First-principles data

LiNaB$_{2}$C$_{2}$ in P$\bar{6}$m2, [0001] axis strained uniaxially by +2% by DFT-r2SCAN => strain-induced change in total energy 2.158 meV atom⁻¹, stress along the uniaxial loading direction (positive for tension) 4.164 GPa
Ga$_{4}$BaO$_{7}$ in Pmn2$_{1}$ by PBEsol+D3 (remark: doubtful) => direction-averaged hole mass m$_{h}$ (harmonic mean) 3.082 m_0
H$_{4}$Hg$_{2}$N$_{2}$BrCl in Pmm2 by DFT-HSE06 => effective mass of electrons 0.48 m_0
InSr$_{2}$ in P$\bar{6}$2m by DFT-PBEsol => C$_{44}$ 16.57 GPa, Voigt-Reuss-Hill Poisson ratio ν$_{VRH}$ 0.311, isotropic aggregate V$_{P}$ 2.929 km s⁻¹, transverse acoustic velocity v$_{T}$ in polycrystalline form 1.535 km s⁻¹, θ$_{D}$^el 151.3 K
BiRhSe in P2$_{1}$3, +3% equibiaxial strain in (111) by DFT-r2SCAN => V/N 22.0 Å3/atom
BaSiCl6 in Fm-3m by DFT-r2SCAN => V/N 36.3 Å3/atom
AuCuSb2O2Se2 in P-4m2 by MACE-MPA-0 (machine-learned potential) => formation enthalpy -0.57 eV per atom
Ni$_{2}$ZrSb in P6$_{3}$/mmc by r2SCAN+rVV10 => V/N 15.6 Å3/atom
GaAu$_{2}$ in Fm$\bar{3}$m by AM05 => calculated electronic band gap 0.00 eV
FeCrB$_{2}$ in Cmcm by DFT-PBEsol => V/N 8.1 Å3/atom
La$_{3}$Si$_{2}$ in P4/mbm by N12 => formation enthalpy -0.75 eV per atom
Fe$_{3}$Cr$_{5}$ in Cmmm by DFT (LDA) (remark: doubtful) => G$_{VRH}$ 124.3 GPa, polycrystalline Young's modulus (Hill) 328.5 GPa, Voigt-Reuss-Hill Poisson ratio ν$_{VRH}$ 0.322, isotropic aggregate V$_{P}$ 7.450 km s⁻¹, transverse acoustic velocity v$_{T}$ in polycrystalline form 3.820 km s⁻¹, θ$_{D}$^el 583.2 K
NbCu$_{3}$S$_{4}$ in I$\bar{4}$2m, in the Cu$_{3}$NbSe$_{4}$ lattice by DFT-r2SCAN => K$_{0}$ 34 GPa
CrMoRu6 in P-6m2, +1% uniaxial strain along [11-20] by DFT-PBEsol => calculated electronic band gap 0.00 eV
Sr$_{6}$AsP$_{2}$At$_{3}$ in C2/c by DFT-r2SCAN (remark: doubtful) => effective mass of electrons 0.45 m_0
Sb$_{4}$Se$_{2}$S$_{3}$ in C2/c by HSEsol => calculated electronic band gap 0.97 eV
tetragonal CHN in I4mm, at 2 GPa by r2SCAN+D3(BJ) => effective mass of electrons 1.36 m_0
PbGeSi4N8 in I-4 by DFT-PBEsol => K$_{0}$ 213 GPa
Ag$_{2}$Au$_{7}$ in P$\bar{3}$1m by EAM (force field) (remark: without LO-TO splitting) => highest Γ-point phonon frequency 150 cm-1
PdCo in Pmma, at 20 GPa by DFT-PBEsol => magnetic moment 1.11 Bohr magnetons per atom; vs experimental value: PdCo (Fm-3m) at ambient pressure: saturation moment per atom 1.16 μB (extrapolated to 0 K and infinite field, magnetic induction)
Al$_{4}$Zn$_{3}$La$_{2}$Mg in P$\bar{4}$m2 by r2SCAN+SOC => formation enthalpy -0.43 eV per atom
AlCr$_{7}$ in I4/mmm by DFT-PBEsol => formation enthalpy 0.00 eV per atom
SrLa3Mg4 in I41/amd by DFT-HSE06 => mean density of states in a window of roughly ±0.4 eV centred on E$_{F}$ 0.875 states/eV per atom
SnNbZrS$_{6}$ in P$\bar{3}$1c by HSE06+D3(BJ) (remark: doubtful: it includes the strain energy of another functional's geometry) => formation enthalpy -1.11 eV per atom
TaV2Si6 in C222 by DFT-r2SCAN => a-axis length 4.655 angstrom, unit cell dimension b 7.987 angstrom, unit cell dimension c 6.402 angstrom, crystallographic density D$_{x}$ 6.297 g/cm³, average nearest-neighbor distance 2.488 angstrom, shortest Ta–X distance (X in the first shell) 2.585 angstrom
Al$_{2}$Fe$_{3}$Si$_{4}$ in Cmcm by SG4 => calculated electronic band gap 0.00 eV
Ga$_{4}$Ba$_{3}$Ge$_{2}$ in C2/m by SevenNet-l3i5 (machine-learned potential) => K$_{0}$ 36 GPa
TaNb in Pmm2 by DFT-HSE06 (remark: doubtful: it includes the strain energy of another functional's geometry) => formation enthalpy 0.00 eV per atom
Mo4TaN4 in I4/m by PET-OMat-S (machine-learned potential) (remark: without LO-TO splitting) => highest Γ-point phonon frequency 574 cm-1
Ti$_{3}$Sr$_{2}$BaO$_{9}$ in P4/mmm, +2% equibiaxial strain in (100) by LDA+U => V/N 12.3 Å3/atom
CoCr in Pnma, at 5 GPa by MEAM (force field) => V/N 11.0 Å3/atom
NiRh$_{2}$Ru$_{7}$ in P3m1, -1.5% equibiaxial strain in (0001) by DFT-HSE06 => calculated electronic band gap 0.00 eV